Calculated properties

formula & system & functional & remark & integrated s spin density within the atom's PAW sphere [electrons] & α minus β p-electron population in the atom's PAW sphere [electrons] & d component of the site-projected spin magnetisation (PAW sphere) [electrons] \\
\hline
amorphous InGaZnO4 (cooled at 3 K/ps) & In atom (neighbours O at 2.12, 2.13, 2.13, 2.16 and 2.23 Å; nearest metal Ga at 3.11 Å; 5.22 Å from the defect) at an O vacancy (charge +1; the missing O was bonded to 1 In, 1 Ga and 1 Zn; nearest metals In at 2.0 Å, Zn at 2.0 Å, Ga at 2.6 Å, Ga at 3.2 Å and In at 3.8 Å) & HSE06 on r²SCAN geometries & a learned potential made the glass; it may ionize in a larger cell; this form is never the stable one in HSE06 & 0.002 & 0.000 & 0.000 \\